First-principles data

## CuNbF6 (P312), element: Li
r²SCAN results
mean binding energy of Li in the voids: 2.18 eV per atom
mean voltage on filling with Li: 2.18 V
swelling on filling with Li: 0.1 %
Li atoms taken up per formula unit: 1
energy above rivals once filled with Li: 259 meV per atom